Relaxed structures from a DFT study of interstitial N near the interface of amorphous SiO2 on amorphous InGaZnO4

They can include metastable forms and reference structures, such as a clean host or a free molecule. Learned potentials proposed many of the starting structures, and made any amorphous part.

A periodic cell (Ga20In20NO150Si35Zn20, charge -1), relaxed in r2SCAN:
246
Lattice="11 0 0 0 11 0 0 0 26.3236" pbc="T T T"
O 7.625 10.051 0.066
Si 9.307 10.12 0.065
O 9.799 0.588 0.349
O 6.833 1.96 0.379
O 1.403 7.64 0.404
O 4.717 3.699 0.508
Zn 0.343 5.882 0.531
Zn 8.948 2.214 0.649
Ga 6.337 0.242 0.697
O 2.136 2.524 0.728
In 5.433 5.879 0.825
O 2.198 10.546 0.773
O 9.41 6.18 0.892
O 6.586 7.626 1.171
O 9.899 9.108 1.211
Zn 3.357 3.675 1.89
In 8.574 7.611 2.028
Ga 0.697 8.67 1.959
In 1.913 0.994 2.206
N 0.796 5.107 2.246
O 9.128 3.176 2.286
O 2.261 5.141 2.331
O 6.195 10.846 2.462
O 4.691 5.441 2.661
Zn 4.968 9.322 2.818
O 2.308 8.255 2.889
Ga 10.759 3.676 2.954
O 0.73 10.326 3.129
O 6.089 2.825 3.224
O 10.587 7.587 3.186
O 3.609 10.715 3.247
O 3.276 2.36 3.402
Zn 3.362 6.703 3.374
O 0.607 2.12 3.478
Zn 7.941 2.49 3.591
Ga 5.752 4.528 3.824
O 8.006 8.546 3.834
In 5.035 1.16 3.967
O 7.193 5.658 4.043
Zn 0.582 6.051 4.031
Zn 7.435 10.352 3.982
Ga 2.28 9.715 4.05
O 4.953 8.033 4.189
O 8.626 0.817 4.369
In 10.746 0.632 4.707
O 10.287 4.504 4.664
Zn 6.674 7.376 4.883
O 2.338 6.175 4.989
In 9.817 8.292 4.978
Ga 2.599 2.225 5.141
O 6.001 10.771 5.226
O 1.853 0.573 5.394
O 4.828 4.602 5.437
O 7.342 3.133 5.638
In 8.402 4.989 5.604
O 2.692 9.035 5.696
O 4.328 1.944 5.927
Zn 4.866 9.241 5.888
O 10.726 9.873 5.864
O 8.591 7.036 6.15
O 0.194 7.054 6.143
Ga 3.193 5.007 6.203
O 1.944 3.571 6.267
O 10.221 1.851 6.395
Zn 10.931 3.667 6.371
In 8.061 1.281 6.473
Ga 1.959 7.515 6.461
Ga 5.64 3.446 6.721
O 6.13 7.905 6.848
O 8.192 10.35 7.244
In 1.988 10.484 7.222
O 9.514 4.773 7.439
O 3.203 6.418 7.413
Ga 4.538 0.921 7.608
O 6.189 1.745 7.64
O 6.624 4.877 7.635
Ga 10.036 6.684 7.587
O 4.239 10.113 7.582
Zn 10.042 9.861 7.718
Ga 7.525 8.701 7.789
O 4.083 3.927 7.931
Zn 5.329 6.539 8.054
O 2.793 1.264 8.199
O 1.626 8.593 8.159
Zn 10.459 1.686 8.416
O 8.548 2.18 8.49
Ga 2.49 3.044 8.458
O 9.246 8.168 8.454
O 0.369 10.991 8.52
Ga 7.973 4 8.643
O 0.646 3.268 8.76
O 0.414 6.161 8.8
In 2.309 6.972 9.395
Ga 6.806 1.405 9.454
O 4.395 7.581 9.491
O 6.843 9.087 9.488
Ga 10.784 4.67 9.639
O 5.042 0.669 9.722
In 4.771 9.573 9.689
O 6.666 3.24 9.935
Zn 4.917 4.156 9.873
O 8.952 4.847 9.994
Zn 0.966 9.631 9.981
O 3.204 3.033 10.267
O 6.224 5.914 10.537
O 3.424 5.576 10.597
O 2.865 10.082 10.734
In 8.387 9.491 10.803
O 10.317 10.254 10.844
O 7.705 0.625 10.867
In 3.182 1.097 10.937
O 1.385 7.989 11.097
O 0.531 4.941 11.318
Ga 7.905 5.782 11.261
Ga 4.764 6.699 11.319
O 9.793 2.463 11.39
Zn 2.361 4.239 11.519
O 8.946 7.252 11.65
Ga 10.584 0.833 11.783
In 7.766 2.628 11.801
O 1.287 1.532 11.924
O 4.75 8.453 12.041
O 5.734 2.468 12.345
In 0.145 6.871 12.337
Zn 10.574 3.798 12.586
O 7.656 4.582 12.646
In 2.692 8.908 12.709
O 7.553 9.408 12.732
O 3.616 1.075 13.037
O 4.552 5.672 13.089
O 9.933 0.019 13.382
O 2.175 6.835 13.391
Zn 7.918 0.165 13.53
Si 5.12 1.495 13.524
O 2.432 4.131 13.456
Zn 8.503 7.877 13.529
Ga 5.753 9.165 13.498
O 5.942 0.089 13.632
O 10.239 5.464 13.629
O 10.396 8.355 13.684
O 1.366 10.127 13.767
In 1.897 1.98 13.947
In 5.954 4.183 13.886
Si 3.096 5.586 13.891
O 8.218 2.039 13.972
O 10.855 2.645 14.115
Si 10.826 9.852 14.132
O 6.654 7.755 14.409
O 4.071 9.199 14.492
O 5.106 2.488 14.775
Si 9.457 2.501 14.935
Si 9.747 5.41 15.165
O 8.645 6.603 15.4
O 9.074 3.981 15.499
O 6.328 5.284 15.524
O 3.386 5.625 15.485
Si 6.996 6.705 15.615
O 10.342 9.994 15.692
O 2.107 1.986 15.93
O 0.023 5.644 16.116
Si 4.043 9.678 16.056
O 9.711 1.519 16.19
O 5.354 10.602 16.251
O 2.725 10.487 16.502
O 7.878 10.737 16.477
Si 9.48 10.983 16.633
Si 3.573 5.1 17.007
O 6.654 7.369 17.048
Si 2.456 0.985 17.112
O 4.379 3.724 17.051
O 4.228 8.443 17.069
Si 6.491 0.176 17.22
O 6.303 1.776 17.385
O 2.077 4.93 17.633
Si 0.565 5.501 17.616
Si 4.946 2.509 17.922
Si 5.253 7.481 17.86
O 3.772 1.397 17.986
O 4.434 6.098 17.958
O 1.248 0.945 18.19
O 0.556 7 18.242
O 9.912 10.763 18.167
O 10.572 4.557 18.487
O 6.428 10.522 18.699
Si 10.902 0.723 19.024
O 10.062 2.086 19.281
O 5.713 8.063 19.311
O 5.327 3.074 19.402
O 2.58 8.138 19.56
Si 1.143 7.396 19.681
Si 10.318 3.597 19.762
Si 5.856 9.592 19.879
O 4.339 9.964 20.33
O 0.258 0.046 20.438
O 3.078 3.975 20.403
O 1.348 6.044 20.532
O 0.145 8.406 20.458
Si 4.66 3.834 20.645
O 0.617 3.547 20.709
O 9.085 4.154 20.679
O 5.199 5.352 20.836
Si 3.306 8.837 20.839
Si 1.763 4.593 21.085
O 6.752 9.766 21.203
Si 0.582 9.731 21.301
O 3.996 7.652 21.713
O 2.153 9.595 21.678
O 4.922 3.007 22.007
Si 4.983 6.415 22.037
Si 8.782 3.997 22.264
O 6.461 6.986 22.297
O 7.511 3.037 22.47
O 1.946 4.764 22.673
O 10.798 9.815 22.687
Si 6.741 10.354 22.734
O 6.063 0.822 22.783
O 8.878 8.038 22.833
Si 6.091 2.416 22.945
O 10.11 3.459 23
O 8.458 5.429 23.025
O 8.312 10.596 23.105
Si 7.776 6.924 23.189
O 4.388 5.602 23.333
Si 9.421 9.468 23.41
O 6.045 9.346 23.756
Si 2.914 5.147 23.902
O 5.799 2.846 24.476
Si 10.558 3.523 24.566
O 2.356 6.468 24.665
O 0.747 2.458 24.799
O 2.957 3.809 24.827
O 7.443 6.984 24.779
O 2.87 9.187 25.037
O 9.72 9.405 24.986
O 3.015 1.031 25.059
O 10.861 5.053 25.071
Si 2.247 2.448 25.434
O 9.157 3.241 25.364
In 8.68 5.364 25.538
In 6.121 8.565 25.629
Si 2.684 7.689 25.697
Si 3.2 10.586 25.847
Si 6.022 3.222 26.03
O 6.863 4.622 26.196
O 4.233 7.364 26.22
O 4.826 10.428 26.268

A periodic cell (Ga20In20NO150Si35Zn20, charge +1), relaxed in r2SCAN:
246
Lattice="11 0 0 0 11 0 0 0 26.3236" pbc="T T T"
O 4.822 10.348 0.019
Zn 0.556 5.859 0.091
Si 9.373 10.059 0.122
O 7.682 9.977 0.196
O 6.811 1.882 0.367
O 9.845 0.523 0.482
O 4.754 3.719 0.503
O 1.587 7.552 0.482
Zn 8.904 2.119 0.59
Ga 6.333 0.164 0.731
O 2.119 2.562 0.684
O 2.189 10.522 0.797
In 5.507 5.807 0.873
O 9.724 5.991 0.857
O 6.809 7.411 1.096
O 10.051 8.993 1.182
N 1.633 4.779 1.467
Zn 3.41 3.738 1.902
In 8.775 7.454 1.923
Ga 0.895 8.648 1.951
In 1.834 1.031 2.176
O 8.844 3.225 2.193
O 0.992 4.566 2.527
O 6.065 10.795 2.491
O 4.465 5.436 2.655
Zn 4.617 9.384 2.72
O 2.658 8.43 2.848
Ga 10.367 3.543 3.058
O 10.89 7.397 3.148
O 0.716 10.238 3.133
O 5.906 2.845 3.154
O 0.328 2.023 3.282
O 3.501 10.91 3.317
O 3.079 2.501 3.397
Zn 7.736 2.408 3.531
Zn 3.654 6.957 3.697
O 8.163 8.512 3.658
Ga 5.626 4.538 3.824
Zn 7.388 10.252 3.868
In 5.01 1.17 4.021
O 7.091 5.628 3.992
Ga 2.234 9.846 4.146
O 5.123 8.2 4.238
O 8.549 0.786 4.256
Zn 0.619 5.963 4.339
O 10.255 4.525 4.617
In 10.639 0.603 4.688
In 9.907 8.244 4.835
O 2.435 6.128 4.926
Zn 6.831 7.42 4.872
Ga 2.565 2.243 5.17
O 6.136 10.851 5.278
O 1.749 0.595 5.37
O 7.253 3.092 5.545
O 4.779 4.593 5.457
In 8.276 4.949 5.603
O 2.673 9.034 5.706
O 10.664 9.836 5.816
O 4.268 1.915 5.912
O 8.619 6.995 5.939
Zn 5.003 9.289 5.981
O 0.224 7.008 6.103
O 10.097 1.841 6.339
O 1.863 3.592 6.251
Ga 3.172 5.001 6.293
In 7.919 1.215 6.388
Zn 10.868 3.618 6.474
Ga 1.931 7.571 6.556
Ga 5.598 3.457 6.732
O 6.211 7.916 6.941
In 1.976 10.505 7.243
O 9.475 4.78 7.363
O 8.198 10.44 7.399
O 3.044 6.406 7.453
Ga 10.016 6.644 7.536
O 6.129 1.796 7.627
O 6.657 4.877 7.58
O 4.233 10.128 7.59
Ga 4.499 0.941 7.688
Zn 10.056 9.816 7.693
O 4.01 3.911 7.905
Ga 7.522 8.801 7.895
O 2.733 1.28 8.155
O 1.567 8.625 8.171
O 9.23 8.123 8.343
Zn 10.335 1.635 8.409
Zn 5.662 6.598 8.37
O 0.328 0 8.495
O 8.476 2.206 8.469
Ga 2.397 3.039 8.46
O 0.547 3.261 8.709
Ga 7.941 4.005 8.663
O 0.384 6.154 8.772
Ga 6.785 1.461 9.442
In 2.288 6.968 9.42
O 4.349 7.623 9.498
O 6.843 9.11 9.594
O 4.999 0.715 9.7
Ga 10.769 4.682 9.658
In 4.756 9.603 9.772
O 6.597 3.3 9.927
Zn 4.816 4.099 9.877
O 8.938 4.899 9.952
Zn 0.927 9.666 10.022
O 3.107 3.028 10.246
O 6.278 6.094 10.398
O 3.479 5.549 10.583
O 2.836 10.119 10.751
O 7.65 0.689 10.859
In 8.354 9.622 10.931
O 10.299 10.343 10.862
In 3.134 1.125 11.007
O 1.379 8.005 11.088
Ga 7.916 5.849 11.232
O 0.531 4.974 11.316
Ga 4.78 6.727 11.319
O 9.755 2.513 11.408
Zn 2.352 4.267 11.541
O 8.945 7.311 11.663
Ga 10.568 0.9 11.849
In 7.73 2.634 11.851
O 1.264 1.614 11.97
O 4.772 8.507 12.025
O 5.689 2.503 12.342
In 0.138 6.913 12.354
Zn 10.555 3.84 12.6
O 7.591 4.636 12.581
In 2.702 8.934 12.742
O 7.587 9.484 12.861
O 3.593 1.106 13.075
O 4.576 5.725 13.064
O 9.918 0.062 13.426
O 2.193 6.869 13.383
Si 5.102 1.534 13.541
O 2.461 4.173 13.463
Ga 5.763 9.195 13.525
O 10.219 5.504 13.626
Zn 8.514 7.892 13.566
O 5.929 0.136 13.653
O 10.41 8.397 13.695
O 1.367 10.174 13.743
Zn 7.906 0.196 13.815
In 5.952 4.224 13.909
Si 3.126 5.629 13.893
In 1.893 2.042 14.003
O 8.212 2.11 14.023
O 10.85 2.697 14.129
Si 10.838 9.893 14.148
O 6.626 7.729 14.379
O 4.084 9.208 14.497
O 5.1 2.534 14.784
Si 9.468 2.564 14.98
Si 9.764 5.47 15.18
O 8.654 6.662 15.396
O 9.101 4.044 15.54
O 3.453 5.65 15.475
O 6.371 5.289 15.551
Si 6.999 6.729 15.618
O 10.387 10.035 15.715
O 2.092 2.031 15.981
O 0.055 5.726 16.099
Si 4.061 9.69 16.067
O 9.738 1.562 16.213
O 5.394 10.583 16.259
O 7.908 10.783 16.419
O 2.75 10.526 16.469
Si 9.515 0.021 16.65
Si 3.61 5.121 17.007
O 6.656 7.423 17.031
Si 2.474 0.999 17.13
O 4.401 3.738 17.065
O 4.217 8.458 17.085
Si 6.524 0.184 17.221
O 6.322 1.781 17.382
O 2.104 4.972 17.605
Si 0.599 5.556 17.601
Si 4.97 2.519 17.931
Si 5.265 7.507 17.866
O 3.798 1.405 17.992
O 4.471 6.112 17.964
O 1.282 0.895 18.216
O 0.597 7.046 18.245
O 9.908 10.786 18.189
O 10.605 4.598 18.455
O 6.505 10.522 18.7
Si 10.925 0.728 19.043
O 10.118 2.113 19.248
O 5.74 8.079 19.315
O 5.356 3.074 19.415
O 2.627 8.172 19.567
Si 10.348 3.627 19.719
Si 1.183 7.441 19.683
Si 5.905 9.604 19.881
O 4.391 9.995 20.331
O 3.099 4.014 20.366
O 0.257 0.079 20.478
O 1.388 6.094 20.544
O 0.189 8.447 20.468
Si 4.673 3.839 20.644
O 9.078 4.144 20.61
O 0.624 3.608 20.701
Si 3.356 8.87 20.843
O 5.241 5.345 20.866
Si 1.792 4.632 21.059
O 6.785 9.749 21.224
Si 0.627 9.763 21.321
O 4.057 7.682 21.721
O 2.204 9.631 21.686
O 4.872 2.992 22.015
Si 5.035 6.435 22.038
Si 8.767 3.95 22.181
O 6.516 6.988 22.332
O 7.457 3.054 22.406
O 1.998 4.777 22.656
O 10.863 9.821 22.727
Si 6.784 10.349 22.746
O 6.077 0.806 22.79
O 8.945 8.034 22.828
Si 6.069 2.402 22.919
O 10.05 3.291 22.912
O 8.532 5.389 22.959
O 8.358 10.6 23.103
Si 7.875 6.882 23.152
O 4.433 5.636 23.352
Si 9.466 9.472 23.409
O 6.121 9.358 23.819
Si 2.978 5.115 23.876
Si 10.569 3.423 24.437
O 5.813 2.834 24.466
O 0.793 2.405 24.707
O 3.009 3.765 24.789
O 10.86 4.994 24.82
O 2.403 6.383 24.754
O 7.586 6.913 24.762
O 9.724 9.408 25.001
O 3.054 0.995 25.106
O 2.906 9.143 25.069
Si 2.273 2.424 25.378
O 9.241 3.171 25.361
In 8.746 5.279 25.53
In 6.286 8.466 25.623
Si 2.831 7.643 25.711
Si 3.224 10.545 25.88
Si 6.049 3.181 26.016
O 6.943 4.541 26.223
O 4.376 7.328 26.212

A periodic cell (Ga20In20NO150Si35Zn20, charge +1), relaxed in r2SCAN:
246
Lattice="11 0 0 0 11 0 0 0 26.3236" pbc="T T T"
Si 9.36 9.995 0.1
O 7.675 9.839 0.222
O 9.818 0.474 0.377
O 6.889 1.774 0.36
O 4.72 3.447 0.378
Zn 8.939 2.082 0.623
N 2.498 2.757 0.596
O 1.524 7.496 0.556
Ga 6.364 0.077 0.734
Zn 0.386 5.825 0.657
In 5.302 5.615 0.807
O 2.3 10.719 0.798
O 2.356 3.934 0.886
O 9.476 6.049 0.983
O 6.574 7.322 1.096
O 9.998 8.978 1.222
In 8.505 7.557 1.894
Ga 0.821 8.657 2.008
O 8.924 3.206 2.187
In 1.999 1.13 2.268
O 0.732 4.875 2.403
O 6.024 10.746 2.493
O 4.36 5.426 2.669
Zn 4.575 9.397 2.756
O 2.678 8.486 2.86
Ga 10.494 3.626 2.972
Zn 2.609 4.41 2.979
O 0.739 10.282 3.116
O 0.361 2.021 3.228
O 5.936 2.83 3.165
O 10.876 7.503 3.196
O 3.504 10.979 3.426
Zn 7.79 2.452 3.507
O 3.021 2.62 3.594
O 8.062 8.508 3.7
Ga 5.568 4.516 3.799
Zn 3.62 7.024 3.787
Zn 7.367 10.275 3.883
O 7.015 5.626 4.012
In 5.055 1.208 4.089
O 8.531 0.797 4.246
Zn 0.517 5.945 4.189
Ga 2.204 9.87 4.181
O 5.073 8.221 4.319
In 10.621 0.62 4.635
O 2.429 5.719 4.61
O 10.198 4.437 4.657
In 9.842 8.239 4.84
Zn 6.775 7.385 4.934
Ga 2.554 2.18 5.329
O 6.153 10.861 5.321
O 1.704 0.557 5.432
O 4.763 4.558 5.467
O 7.224 3.074 5.579
In 8.268 4.908 5.561
O 2.582 8.996 5.72
O 10.563 9.854 5.796
O 8.604 6.947 5.939
O 4.267 1.873 5.987
O 0.209 6.956 6.049
Zn 5.013 9.301 6.029
Ga 3.13 4.979 6.249
O 10.093 1.802 6.346
In 7.921 1.214 6.399
O 1.843 3.545 6.386
Zn 10.823 3.6 6.435
Ga 1.772 7.656 6.666
Ga 5.593 3.469 6.772
O 6.222 7.92 6.968
O 2.941 6.426 7.324
In 1.978 10.523 7.302
O 9.445 4.755 7.377
Ga 9.973 6.613 7.499
O 8.146 10.482 7.51
O 6.644 4.884 7.615
O 4.197 10.12 7.605
O 6.129 1.803 7.663
Zn 10.019 9.862 7.685
Ga 4.512 0.928 7.756
O 4.004 3.952 7.929
Ga 7.521 8.804 7.936
O 2.739 1.289 8.213
O 1.535 8.648 8.246
O 9.241 8.125 8.303
Zn 10.342 1.653 8.427
Zn 5.705 6.573 8.399
O 0.312 0.002 8.518
O 8.483 2.207 8.485
Ga 2.383 3.064 8.462
Ga 7.946 4.005 8.672
O 0.375 6.156 8.742
O 0.537 3.248 8.779
Ga 6.817 1.445 9.445
In 2.284 6.929 9.42
O 4.333 7.589 9.456
O 6.836 9.046 9.642
O 5.017 0.674 9.718
Ga 10.755 4.696 9.654
In 4.753 9.563 9.808
O 6.608 3.284 9.946
Zn 4.824 4.076 9.888
O 8.93 4.913 9.965
Zn 0.896 9.647 10.049
O 3.117 3.024 10.257
O 6.263 6.073 10.419
O 3.455 5.54 10.589
O 2.823 10.103 10.751
O 7.649 0.669 10.877
O 10.285 10.327 10.889
In 3.106 1.113 10.988
In 8.341 9.611 10.968
O 1.375 7.984 11.087
O 0.523 4.983 11.312
Ga 7.904 5.839 11.254
Ga 4.763 6.699 11.329
O 9.735 2.503 11.418
Zn 2.332 4.244 11.542
O 8.929 7.311 11.674
Ga 10.547 0.894 11.863
In 7.715 2.618 11.867
O 1.245 1.61 11.968
O 4.765 8.491 12.003
O 5.672 2.495 12.345
In 0.128 6.907 12.359
Zn 10.548 3.834 12.588
O 7.575 4.623 12.597
In 2.688 8.925 12.733
O 7.584 9.476 12.902
O 3.57 1.087 13.059
O 4.557 5.707 13.061
O 9.904 0.056 13.445
O 2.18 6.863 13.384
Si 5.076 1.515 13.53
O 2.438 4.163 13.467
Ga 5.754 9.178 13.517
O 5.909 0.122 13.647
O 10.199 5.495 13.616
Zn 8.508 7.876 13.582
O 10.406 8.391 13.703
O 1.36 10.173 13.733
Zn 7.886 0.181 13.881
In 5.926 4.198 13.909
Si 3.105 5.619 13.888
In 1.881 2.026 14.005
O 8.196 2.1 14.037
O 10.839 2.696 14.124
Si 10.835 9.888 14.15
O 6.59 7.684 14.354
O 4.069 9.203 14.472
O 5.058 2.509 14.778
Si 9.46 2.561 14.978
Si 9.749 5.46 15.17
O 8.635 6.651 15.383
O 9.089 4.038 15.542
O 3.438 5.649 15.467
O 6.362 5.253 15.551
Si 6.976 6.7 15.599
O 10.413 10.032 15.725
O 2.053 2.006 15.989
Si 4.049 9.667 16.046
O 0.045 5.716 16.081
O 9.744 1.564 16.214
O 5.402 10.527 16.256
O 7.917 10.78 16.353
O 2.754 10.516 16.463
Si 9.523 0.021 16.635
O 4.386 3.722 17.028
Si 3.593 5.103 16.991
O 6.634 7.402 17.007
O 4.185 8.411 17.034
Si 2.464 0.981 17.136
Si 6.538 0.163 17.185
O 6.314 1.757 17.325
O 2.088 4.936 17.586
Si 0.595 5.558 17.581
Si 5.241 7.487 17.835
Si 4.974 2.509 17.887
O 3.796 1.402 17.981
O 4.449 6.092 17.956
O 1.283 0.85 18.237
O 0.63 7.07 18.178
O 9.877 10.794 18.183
O 10.588 4.627 18.454
O 6.58 10.514 18.668
Si 10.91 0.71 19.048
O 10.133 2.117 19.252
O 5.413 3.09 19.344
O 5.723 8.09 19.266
O 2.661 8.261 19.485
Si 1.264 7.448 19.603
Si 10.392 3.632 19.712
Si 5.942 9.605 19.839
O 1.582 6.058 20.344
O 4.439 10.065 20.267
O 0.201 0.026 20.477
O 3.202 3.898 20.489
O 0.257 8.376 20.468
O 0.719 3.592 20.618
Si 4.802 3.85 20.614
O 9.2 4.158 20.698
O 5.263 5.403 20.75
Si 3.395 8.942 20.768
Si 1.869 4.625 20.995
O 6.816 9.668 21.189
Si 0.643 9.719 21.307
O 4.128 7.759 21.622
O 2.237 9.675 21.63
Si 5.074 6.487 21.933
O 5.194 3.051 21.96
Si 8.941 3.914 22.272
O 6.574 6.947 22.284
O 7.769 2.836 22.466
O 1.914 4.922 22.581
O 6.147 0.735 22.715
O 10.902 9.727 22.727
Si 6.817 10.259 22.717
Si 6.291 2.322 22.88
O 8.998 7.918 22.856
O 10.299 3.455 23.028
O 8.518 5.302 23.061
O 8.391 10.482 23.088
O 4.413 5.716 23.225
Si 7.879 6.814 23.185
Si 9.505 9.367 23.413
Si 2.961 5.218 23.752
O 6.123 9.289 23.791
O 6 2.733 24.416
O 3.135 3.751 24.474
Si 10.659 3.48 24.609
O 2.364 6.406 24.687
O 7.534 6.861 24.781
O 0.883 2.421 24.864
O 3.16 0.963 24.971
O 9.749 9.311 25.006
Si 2.481 2.432 25.11
O 2.825 9.128 25.149
O 10.95 4.967 25.216
O 9.251 3.142 25.366
In 8.7 5.243 25.614
In 6.168 8.376 25.608
Si 2.724 7.597 25.736
Si 3.269 10.546 25.858
Si 6.1 3.047 25.987
O 4.266 7.236 26.2
O 6.897 4.459 26.277
O 4.865 10.293 26.27

A periodic cell (Ga20In20NO150Si35Zn20, charge +2, net moment 1 μB), relaxed in r2SCAN:
246
Lattice="11 0 0 0 11 0 0 0 26.3236" pbc="T T T"
O 4.862 10.352 0.003
Si 9.404 10.095 0.102
O 7.714 9.997 0.187
O 6.833 1.901 0.392
O 1.588 7.657 0.42
O 9.878 0.554 0.482
O 4.77 3.736 0.508
Zn 8.926 2.142 0.594
Ga 6.359 0.174 0.733
O 2.21 2.49 0.704
O 9.72 6.082 0.795
O 2.24 10.494 0.778
In 5.503 5.821 0.883
O 6.782 7.445 1.114
O 10.072 9.03 1.165
N 1.583 4.963 1.492
Zn 3.388 3.674 1.864
In 8.765 7.514 1.889
Ga 0.901 8.683 1.934
In 1.859 0.991 2.168
O 8.921 3.225 2.215
O 0.875 4.747 2.516
O 6.058 10.797 2.49
O 4.398 5.401 2.635
Zn 4.613 9.379 2.706
O 2.655 8.425 2.845
Ga 10.449 3.49 3.092
O 10.873 7.447 3.132
O 0.73 10.248 3.134
O 5.919 2.834 3.16
O 3.502 10.902 3.343
O 0.416 2 3.356
O 3.105 2.506 3.418
Zn 7.752 2.417 3.502
O 8.144 8.523 3.649
Zn 3.636 6.946 3.69
Ga 5.581 4.524 3.808
Zn 7.387 10.266 3.855
In 5.009 1.172 4.029
O 7.049 5.612 3.967
O 8.551 0.798 4.249
O 5.108 8.197 4.239
Ga 2.236 9.826 4.156
Zn 0.607 5.993 4.284
O 10.27 4.497 4.633
In 10.635 0.589 4.71
Zn 6.817 7.41 4.842
In 9.883 8.24 4.826
O 2.415 6.132 4.937
Ga 2.543 2.224 5.165
O 6.15 10.863 5.291
O 1.741 0.577 5.411
O 4.758 4.583 5.454
In 8.292 4.931 5.535
O 7.235 3.097 5.573
O 2.662 9.019 5.72
O 10.624 9.826 5.824
O 4.245 1.899 5.931
O 8.588 6.971 5.907
Zn 5 9.287 5.977
O 0.194 7 6.095
O 1.853 3.565 6.283
Ga 3.153 4.994 6.285
In 7.883 1.199 6.376
O 10.059 1.83 6.36
Zn 10.841 3.611 6.483
Ga 1.907 7.548 6.541
Ga 5.591 3.462 6.73
O 6.198 7.932 6.954
In 1.974 10.49 7.261
O 9.418 4.771 7.359
O 3.027 6.395 7.456
Ga 9.98 6.631 7.517
O 8.177 10.47 7.468
O 6.59 4.87 7.645
O 4.229 10.136 7.592
Ga 4.487 0.951 7.681
O 6.115 1.807 7.651
Zn 10.036 9.807 7.699
O 3.99 3.901 7.898
Ga 7.5 8.815 7.913
O 2.728 1.26 8.236
O 1.542 8.611 8.171
Zn 5.628 6.599 8.342
O 9.2 8.11 8.327
Zn 10.303 1.619 8.404
Ga 2.363 3.042 8.42
O 8.448 2.209 8.526
O 0.316 10.992 8.504
O 0.513 3.252 8.703
Ga 7.92 4.012 8.662
O 0.353 6.146 8.761
In 2.26 6.961 9.408
Ga 6.782 1.461 9.461
O 4.331 7.631 9.492
O 6.825 9.123 9.62
O 4.998 0.714 9.729
Ga 10.751 4.675 9.655
Zn 4.787 4.119 9.816
In 4.739 9.609 9.758
O 6.56 3.288 10.001
O 8.92 4.896 9.96
Zn 0.887 9.637 10.005
O 3.076 3.049 10.229
O 6.27 6.117 10.401
O 3.467 5.56 10.571
O 2.81 10.095 10.736
O 10.25 10.329 10.842
O 7.603 0.72 10.946
In 3.049 1.112 10.875
In 8.313 9.619 10.969
O 1.364 8.002 11.092
Ga 7.916 5.899 11.198
O 0.521 4.982 11.309
Ga 4.76 6.752 11.283
O 9.776 2.533 11.405
Zn 2.349 4.279 11.529
O 8.934 7.35 11.673
Ga 10.525 0.885 11.812
In 7.771 2.681 11.846
O 1.23 1.572 11.928
O 4.756 8.507 12.04
In 0.13 6.913 12.355
O 5.71 2.611 12.519
Zn 10.592 3.846 12.613
O 7.625 4.681 12.564
In 2.682 8.936 12.733
O 7.558 9.481 12.914
O 3.583 1.109 12.976
O 4.548 5.739 13.048
O 9.906 0.066 13.413
O 2.439 4.157 13.449
O 2.175 6.865 13.398
Si 5.049 1.469 13.515
O 10.225 5.509 13.633
Zn 8.523 7.895 13.594
Ga 5.743 9.147 13.554
O 5.902 0.132 13.693
O 10.421 8.41 13.694
Zn 7.901 0.2 13.83
O 1.368 10.214 13.751
In 1.833 1.955 13.939
In 5.999 4.396 13.855
Si 3.097 5.612 13.888
O 8.198 2.119 14.011
O 10.844 2.691 14.143
Si 10.835 9.909 14.146
O 6.619 7.682 14.403
O 4.064 9.196 14.511
O 5.077 2.614 14.69
Si 9.449 2.567 14.979
Si 9.784 5.467 15.191
O 8.678 6.667 15.415
O 9.091 4.05 15.531
O 3.478 5.609 15.46
O 6.408 5.263 15.591
Si 7.029 6.717 15.659
O 10.383 10.05 15.709
O 2.322 1.952 15.863
O 0.08 5.687 16.106
Si 4.046 9.635 16.096
O 9.703 1.563 16.21
O 5.368 10.553 16.27
O 7.892 10.763 16.401
O 2.736 10.448 16.549
Si 9.498 0.019 16.649
O 4.429 3.675 17.009
Si 3.63 5.071 16.991
Si 2.496 0.969 17.11
O 6.683 7.394 17.073
O 4.236 8.384 17.08
Si 6.513 0.143 17.226
O 6.294 1.743 17.363
O 2.128 4.909 17.587
Si 0.629 5.517 17.61
Si 5.278 7.454 17.893
O 3.779 1.385 18.03
Si 4.963 2.488 17.954
O 4.503 6.043 17.957
O 1.207 1 18.076
O 0.649 7.011 18.237
O 9.891 10.793 18.186
O 10.631 4.57 18.467
O 6.508 10.48 18.696
Si 10.926 0.748 19.009
O 10.096 2.106 19.285
O 5.737 8.045 19.336
O 5.36 3.079 19.41
O 2.657 8.129 19.584
Si 10.363 3.619 19.748
Si 1.204 7.415 19.688
Si 5.91 9.576 19.894
O 4.397 9.973 20.335
O 0.372 0.07 20.394
O 3.117 4.013 20.374
O 0.205 8.441 20.439
O 9.113 4.168 20.645
O 1.375 6.07 20.557
O 0.652 3.575 20.711
Si 4.689 3.843 20.655
O 5.258 5.347 20.87
Si 3.371 8.842 20.86
Si 1.805 4.615 21.076
O 6.797 9.745 21.225
Si 0.651 9.76 21.284
O 4.077 7.67 21.749
O 2.213 9.597 21.695
O 4.906 2.997 22.019
Si 5.06 6.425 22.057
Si 8.802 3.962 22.216
O 6.544 6.977 22.331
O 7.493 3.058 22.429
O 2.021 4.765 22.67
O 10.848 9.869 22.662
Si 6.788 10.353 22.747
O 6.087 0.813 22.791
O 8.968 8.045 22.84
Si 6.099 2.408 22.931
O 10.094 3.311 22.938
O 8.557 5.397 23.01
O 8.357 10.612 23.106
Si 7.892 6.899 23.171
O 4.458 5.622 23.369
Si 9.482 9.498 23.392
O 6.124 9.354 23.808
Si 2.998 5.109 23.892
O 5.843 2.84 24.48
Si 10.608 3.43 24.468
O 2.42 6.396 24.749
O 0.815 2.4 24.758
O 3.025 3.765 24.812
O 7.588 6.938 24.776
O 10.911 4.996 24.854
O 2.968 9.16 25.011
O 9.775 9.456 24.981
O 3.089 0.986 25.069
Si 2.311 2.404 25.395
O 9.259 3.191 25.367
In 8.746 5.282 25.512
In 6.282 8.488 25.624
Si 2.858 7.676 25.677
Si 3.264 10.547 25.851
Si 6.069 3.194 26.029
O 6.959 4.556 26.249
O 4.381 7.342 26.215
Zn 0.518 6.078 26.32
